Calculated properties

NaTlZnS2 (space group C2/m)
functional: LDA
orientationally averaged effective hole mass (harmonic average): 0.393 mₑ

trigonal ZnCd₅Se₆ (space group P31m, No. 157)
functional: HSE06
remark: doubtful: it includes the strain energy of another functional's geometry
mixing energy relative to CdSe and ZnSe in the P63mc structure: 4.365 meV/atom

tetragonal silver zinc phosphate (space group I4̄, No. 82)
functional: HSE06
B0: 74 GPa

trigonal CaSn₂ (space group P3̄m1, No. 164), +4.5% uniaxial strain along [11-20], other dimensions held
functional: HISS
remark: doubtful
energy difference ΔE with respect to the unstrained lattice: 14.48 meV/atom

Mg2PtZn (space group P63/mmc)
functional: SevenNet-0 (machine-learned potential)
GH: 26.51 GPa
E_VRH: 72.30 GPa
elastic constant C11: 138.8 GPa
elastic constant C12: 97.53 GPa
elastic constant C13: 49.99 GPa
elastic constant C33: 132.6 GPa

Mg5S2Te3 (space group I-4m2)
functional: PBEsol+D3(BJ)
computed minimum vertical band gap: 2.454 eV

monoclinic CdHgSTe (space group Cm, No. 8)
functional: SOGGA11
average volume per atom: 33.3 Å³ per atom

Y4AgCd (space group P4/mmm)
functional: r²SCAN
mass density: 5.661 g/cm3
⟨dNN⟩: 3.187 Å
unit-cell parameter a: 3.612 Å
c: 12.95 Å
average Cd-site bond length (12 nearest neighbors): 3.358 Å

BeCdPb2Bi4 (space group I-4)
functional: r²SCAN
ΔHf: 0.16 eV/atom

monoclinic SnSeS₄ (space group P2/m, No. 10), at 2 GPa
functional: r2SCAN+rVV10
lowest zone-centre optic mode frequency (negative when imaginary): -69.42 cm^-1

tetragonal AgCuTlInSe₄ (space group I4̄, No. 82)
functional: r²SCAN
highest Γ-point phonon frequency of the simulation cell: 209.1 cm^-1
mixing energy relative to AgCuIn₂Se₄ and AgCuTl₂Se₄ in the I4̄2m structure: 0.319 meV/atom

Cs2LiRhCl6 (space group P-3m1)
functional: HSE06
computed minimum vertical band gap: 3.523 eV

Cu2CdSiSe3Te (space group Cm)
functional: r²SCAN
remark: without LO-TO splitting
maximum zone-center phonon frequency (no LO-TO splitting): 393 cm^-1

tetragonal MgLa₂GaN (space group P4/mmm, No. 123)
functional: SevenNet-l3i5 (machine-learned potential)
lowest zone-centre optic mode frequency (negative when imaginary): -49.31 cm^-1

tetragonal ZrCrN (space group P4/nmm, No. 129)
functional: HISS
mean density of states in a window of roughly ±0.2 eV centred on EF: 0.326 states/eV per atom

rhombohedral Hf₂ZnN (space group R3̄m, No. 166)
functional: LDA (VWN)
mean density of states in a window of roughly ±0.2 eV centred on EF: 0.448 states/eV per atom
⟨vF⟩: 4.088 10⁵ m/s

tetragonal Ba₂Sr₂Zn (space group P4/mmm, No. 123)
functional: rSCAN
remark: doubtful: it includes the strain energy of another functional's geometry
ΔHf: -0.02 eV/atom

Au3AsSe4 (space group P-43m)
functional: PET-MAD-S 1.6 (machine-learned potential)
ΔHf: 0.21 eV/atom

monoclinic BaSrCa₂Au₄Zn₄ (space group C2/m, No. 12)
functional: PET-MAD-S 1.6 (machine-learned potential)
GH: 15.31 GPa
E_VRH: 41.18 GPa
highest Γ-point phonon frequency of the simulation cell: 185.1 cm^-1
mixing energy relative to BaCaAu₂Zn₂ and SrCaAu₂Zn₂ in the P3̄m1 structure: 4.769 meV/atom
ν (Hill average): 0.345
polycrystalline longitudinal sound velocity: 2.889 km/s

tetragonal TaRu₅Si₄ (space group P4/mmm, No. 123), +1.5% biaxial strain in the (110) plane
functional: HSE06
average volume per atom: 13.0 Å³ per atom

monoclinic TaNb₂S₆H₃ (space group Cm, No. 8)
functional: rVV10
ΔHf: -0.94 eV/atom

cubic barium chloride
functional: HSE06
computed E_gap: 6.75 eV

trigonal CsZnInBr₆ (space group P312, No. 149)
functional: HSE06
highest Γ-point phonon frequency of the simulation cell: 194.8 cm^-1

PdO2 (space group P-3m1)
functional: r2SCAN+D3(BJ)
remark: doubtful: two programs disagree under rev-vdW-DF2
κL along the c axis at 300 K: 6.166 W m⁻¹ K⁻¹

ruthenium, +1% uniaxial strain along [1-100]
functional: HSE06
mean density of states in a window of roughly ±0.2 eV centred on EF: 0.628 states/eV per atom
⟨vF⟩: 8.169 10⁵ m/s
energy difference ΔE with respect to the unstrained lattice: 2.522 meV/atom
uniaxial stress σ (positive in tension): 5.884 GPa

triclinic Bi₂Sb₄O₈Te (space group P1̄, No. 2)
functional: DD-r2SCANH+SOC
computed minimum vertical band gap: 2.401 eV

cubic K₂PdH₆ (space group Fm3̄m, No. 225), on the lattice of Rb2PdH6
functional: HSE06
computed E_gap: 4.53 eV

infinite-layer LaNiO₂, -1% biaxial strain in the (100) plane
functional: LDA (VWN)
mean density of states in a window of roughly ±0.2 eV centred on EF: 0.308 states/eV per atom
⟨vF⟩: 4.893 10⁵ m/s
maximum spin magnetic moment on a single atom: 0.000 μB

Cs2TiF6 (space group P-3m1), on the lattice of Cs2HfF6
functional: r²SCAN
remark: doubtful: two programs disagree under PBEsol
ε(0): 8.7

monoclinic Sc₃HfTa₂P₆ (space group C2/m, No. 12)
functional: HSE06
ΔHf: -1.31 eV/atom

rhombohedral La₂AlInO₆ (space group R3̄, No. 148)
functional: SevenNet-0 (machine-learned potential)
highest Γ-point phonon frequency of the simulation cell: 668.3 cm^-1

MgAg2SiSe4 (space group I-42m)
functional: BEEF-vdW
computed E_gap: 0.73 eV